First-principles data

Formula & Space group & Theory & Density [g cm⁻³] & ΔE vs. competing phases [meV atom⁻¹] & Atomization energy per atom [eV/atom] \\
\hline
Ba3PbPo3Te & Pm-3m & r²SCAN+rVV10 & 6.64 & 36 & 3.95 \\